Simulation summary

* BiScSr (space group I4/mmm): r2SCAN+rVV10 volume 31.4 Å^3/atom
* Cu2SrP4 (space group Fddd): DFT-r2SCAN volume 18.1 Å^3/atom